r2SCAN predicts that Te-substituted 4H-SiC (P63mc, dopant concentration 7.6×10²⁰ cm⁻³, 1.56% of C positions) (periodic array of neutral dopants, site beside 4 Si (hexagonal), at the undoped r2SCAN lattice, site symmetry m) (remark: not checked against measurements; another form is close in energy, and other methods may prefer it) has a mean nearest-neighbor distance of Te of 2.382 Å, a shortest nearest-neighbor distance of Te of 2.343 Å, a longest nearest-neighbor distance of Te of 2.492 Å, a displacement of Te from the lattice site of 0.16 Å, a mean nearest-neighbor distance of the replaced atom in the undoped host of 1.886 Å and a mean linear lattice strain if the cell were freed of 0.551 %.